DFT results

Within r2SCAN, CaMgAu2Ga [F222, No. 22] is found to have an electronic DOS in a window of about ±0.4 eV centered on the Fermi energy of 0.429 states/eV per atom and a highest zone-center phonon frequency of the computed cell of 270.9 1/cm.
Ge4Se3S [Cm] was studied in optB88-vdW (remark: doubtful: it includes the strain energy of another functional's geometry), where its formation energy from the elements equals -0.21 eV/atom.